DFT results

1. H⁺ release from [Cr(NH3)4(H2O)2]³⁺ to form [Cr(NH3)4(OH)(H2O)]²⁺ in aqueous solution: PBE0-D3(BJ)/SMD//B3LYP-D4 with no outer waters and a literature proton hydration energy (remark: the same calculation in ωB97M-V/SMD missed its lab check; the method's mean absolute error on like measurements is 4.1 log units) pKa (25 °C) 1.7
2. reaction Al(CH3CH(CH2)CH3)2(CH3)* → Al(CH3CH(CH2)CH3)(CH3)* + CH3CH(CH2)CH3* on Al-terminated Al3Ta(110): harmonic transition-state theory on optB88-vdW//rev-vdW-DF2 (remark: the same calculation in rev-vdW-DF2 missed its lab check on barriers; the saddle has no imaginary mode on a rigid slab; the path may not begin at the reactant's pose) common logarithm of the rate constant of the back reaction in s⁻¹ per site, at 300 °C and unit coverages 9.8, log10 of the probability of reaction per surface impingement from the gas at 300 °C 0.0
3. B19 MoRh (space group Pmma), axes b < a < c: PBEsol + Boltzmann transport with electron-phonon scattering (remark: the same calculation in r2SCAN missed its lab check; the lattice has imaginary phonons at 295 K in one or more functionals) ρph along the a axis at 295 K 11.4 μΩ cm, electron-phonon resistivity at 295 K along [010] 9.56 μΩ cm, phonon-limited electrical resistivity along c at 295 K 11.2 μΩ cm, electron-phonon resistivity ρe-ph at 295 K (inverse of the orientationally averaged conductivity) 10.6 μΩ cm, electron mean free path at 295 K, ρλ/ρph 5.99 nm
4. gas-phase DEA reaction NiCl(NH2) + e⁻ → Ni(NH2)⁻ + Cl: r2SCAN-D4//ωB97X-D3(BJ) (remark: not checked against measurements; a ground state's spin is unsure) reaction threshold energy from thermochemistry at 0 K 3.60 eV
5. α-cristobalite SiO2(101) surface with 4.9 single silanol groups per nm², F atom (in C2H5F4W; bonded to W) of the adsorbed product of the step O-WF5* + BEt3 → O-WEtF4* + BEt2F (earlier: WF6 binds at O-H and loses F as HF), at a coverage of 0.61/nm²: r2SCAN on r2SCAN+rVV10 geometries (remark: the product may have lower forms; less sure, as electrons probably drifted into a level that the hole pulls down) final-state Bader charge of F, including the core-hole charge 0.06 e, change in adsorbate Bader electron population from the ground state to the core-hole state (overestimates electron transfer) 0.15
6. thermal ALD of RuSi on Ru/Si-terminated CsCl-type RuSi(110) from Ru(EtCp)2, then Si2H6, doses: 10 Pa for 2 s then 100 Pa for 10 s, with 5 s purges: a mean-field microkinetic model on RPBE//rev-vdW-DF2 (worse than guessing on published processes) (remark: this model missed its lab check; growth from the precursor alone may be false; the model has no sink for the precursor's carbon, so any that stays limits growth; no growth of RuSi; that may be false, as this functional puts deposition too far uphill) net Ru growth per cycle at 100 °C 0.00 atoms/nm², net Si growth per cycle at 100 °C 0.00 atoms/nm², net Ru growth per cycle at 200 °C 0.00 atoms/nm², net Si growth per cycle at 200 °C 0.00 atoms/nm², net Ru growth per cycle at 300 °C 0.00 atoms/nm², net Si growth per cycle at 300 °C 0.00 atoms/nm²
7. monoclinic ZrHfO4 (space group Pc), gallium substituting for hafnium, μ_tot(q = +1) = 2 μB, μ_tot(q = 0) = 1 μB, q = +1 in a metastable atomic configuration: HSE06 (remark: the same atoms are lower as another defect) mass-weighted atomic displacement between the relaxed +1 and 0 charge states 3.16 amu^½ Å, largest atomic displacement between the +1 and 0 charge states 0.16 angstrom
8. gaseous MnBr3, name: manganese tribromide: ωB97M-V//ωB97X-D3(BJ) ΔE_relax (anion, neutral geometry → anion geometry) -0.59 eV
9. Pnma Rh2Si(010) under a thin melt-quenched TiN layer, layer of 45 atoms per nm², mean of 2 samples, 80 Å² surface cell: r2SCAN + Boltzmann transport (remark: this method missed its lab check on pure metals; a learned potential made the layer; so thin a layer can crystallize, which makes the result depend on the cell; a wider cell would probably scatter more) non-specularity 1 − p of electron scattering (0 if specular) 0.674, resistivity size-effect coefficient per surface, Δρ × t, thick-film limit, average over current directions 15.85 μΩ cm nm, resistivity increase due to surface scattering times film thickness, per surface, for thick films carrying current along [100] 21.14 μΩ cm nm, resistivity increase due to surface scattering times film thickness, per surface, for thick films carrying current along [001] 10.55 μΩ cm nm
10. the gas-phase dissociative ionization e⁻ + Mo(NMe2)2 → Mo(NMe2) + NMe2⁺ + 2 e⁻: PBE0-D3(BJ)//ωB97X-D3(BJ) (remark: not checked against measurements; a ground state's spin is unsure; the ion is taken intact, though it has a lower isomer) reaction threshold energy from thermochemistry at 0 K 11.77 eV
11. gas-phase dissociative electron attachment e⁻ + Zn(EtCp)2 → Zn(EtCp)⁻ (as loosely held pieces) + EtCp: PBE0-D3(BJ)//ωB97X-D3(BJ) (remark: not checked against measurements) reaction threshold energy from thermochemistry at 0 K 0.67 eV
12. anatase TiO2 (space group I41/amd), iron substituting for titanium, charge -1, spin 5/2, about D2d symmetry, nucleus: Ti with 6 O at 1.87 to 1.99 Å, 3.75 Å from the atom with the most spin, mean of 4 alike: DD-PBE0 on HSE06 geometries (remark: hardly checked against measurements for such a metal) A_iso(⁴⁷Ti) -0.63 MHz, axial component of the ⁴⁷Ti hyperfine tensor, (A∥ − a_iso)/2 -0.20 MHz
13. [1-100]-tilt (22-45) symmetric grain boundary in hexagonal close-packed ruthenium: PBEsol (remark: not checked against measurements) work of separation of the interface 5.32 J/m2
14. gas-phase reaction NbF5(OH2) → NbF5 + H2O: a collision-limit estimate on ωB97M-V//PBE0-D3(BJ) (remark: not checked against measurements) common logarithm of an upper bound on the high-pressure-limit rate constant in s⁻¹ at 200 °C 7.8, common logarithm of an upper bound on the high-pressure-limit rate constant in s⁻¹ at 300 °C 9.3, common logarithm of an upper bound on the high-pressure-limit rate constant in s⁻¹ at 400 °C 10.3
15. CH3NH* dissociation to CH2NH* + H* on the Ti5Si3(0001) surface exposing both Si and Ti: rev-vdW-DF2 (remark: the program warned about an electronic state) C-H separation at the saddle point for the dissociating bond 1.66 angstrom, modulus of the imaginary harmonic frequency of the transition structure on a rigid slab 844 cm⁻¹, q_ads(TS), net Bader charge -1.07 e, ZPVE correction to the forward barrier height -0.15 eV
16. rhombohedral GaInZnO4 (space group R3m), tin substituting for zinc, ordered structure, +2 charge state: r2SCAN on-site IFC of Sn (softest axis) 26.6 eV/Å², middle eigenvalue of the on-site force-constant matrix of Sn 29.0 eV/Å², on-site spring constant k_max of tin in the direction of greatest stiffness 29.0 eV/Å²
17. cubic Sc2O3 (space group Ia-3), fluorine substituting for oxygen, ground-state structure at each charge state q: HSE06 (remark: the supercell may bias an open shell's anisotropy; not checked against measurements) CTL (+1/0) referenced to the valence band edge, cell volume changed hydrostatically by -1.5% 5.337 eV, CTL (+1/0) referenced to the valence band edge, cell volume changed hydrostatically by +1.5% 5.251 eV, defect level (+1/0) above Ev with -2% biaxial strain in the (001) plane, in the energetically preferred orientation 5.299 eV, defect level (+1/0) above Ev with +2% biaxial strain in the (001) plane, in the energetically preferred orientation 5.127 eV, (+1/0) charge transition level above the VBM at -1% strain under uniaxial stress along [110], most favorable defect orientation 5.290 eV, (+1/0) charge transition level above the VBM at +1% strain under uniaxial stress along [110], most favorable defect orientation 5.260 eV
18. polar orthorhombic HfO2 (space group Pca21), oxygen–hafnium divacancy (V_{O}–V_{Hf}), ground-state structure at each charge state q: DD-r2SCAN (remark: the supercell may bias an open shell's anisotropy; a doubtful electronic state; not checked against measurements) dE_f/dε_∥ ((001) biaxial strain, tension positive, charge state -3, EF = E_VBM) -77 meV/%, formation energy change per unit tensile strain under [100] uniaxial stress, q = -3, EF at the valence band maximum 31 meV/%
19. W(110) with Ga in a quarter of its top layer: r2SCAN+rVV10 (remark: the added element's arrangement is assumed) Ed − EF (outermost-layer W atoms) 0.07 eV
20. AlF2(H2O)3-F with aqueous solvation, prior to attack on the bond marked by the dash: B3LYP-D4/C-PCM r(Al–F_leaving) 1.755 angstrom
21. reaction Ti(CH3CH(CH3)O)4* + H* → Ti(CH3CH(CH3)O)3* + CH3CH(CH3)OH* on N/Ti-terminated TiN(100): r2SCAN+rVV10//rev-vdW-DF2 (remark: this method puts whole depositions too far uphill) reaction energy at infinite separation of the adsorbed species 1.95 eV
22. SiO2 on Si(001) under 1.5% biaxial compression, Si dangling bond (backed by three Si, a model of the Pb1 centre) near the interface, 1.0 Å into the Si from interface 1: HISS (remark: one site in one model; the same calculation in HSE06 failed its lab check) disproportionation energy U_eff for 2 D^q → D^(q+1) + D^(q−1), q = 0 1.17 eV
23. Si-terminated C54-TiSi2(111) with an adlayer of H atoms, lateral cell area: 1.36 nm²: rev-vdW-DF2 (remark: not checked against measurements; the surface itself rearranges) average formation energy per adsorbed species at 13.2 per square nanometre, relative to H2 in the gas phase -0.19 eV, average formation energy per adsorbed species at 13.9 per square nanometre, relative to H2 in the gas phase -0.19 eV, average formation energy per adsorbed species at 17.6 per square nanometre, relative to H2 in the gas phase -0.17 eV, average formation energy per adsorbed species at 22.0 per square nanometre, relative to H2 in the gas phase -0.16 eV, average formation energy per adsorbed species at 23.5 per square nanometre, relative to H2 in the gas phase -0.14 eV
24. Si, substitutional manganese, charge -1, spin 2, about Cs symmetry, nucleus: Si with 4 Si at 2.32 to 2.36 Å, 3.92 Å from the atom with the most spin, mean of 2 alike: HSE06 (remark: may be spin-contaminated) Voronoi spin population of the atom 0.015 electrons, s-projected spin magnetization within the atom's PAW sphere 0.002 electrons, p-projected spin magnetization within the atom's PAW sphere 0.004 electrons, d-projected spin magnetization within the atom's PAW sphere 0.001 electrons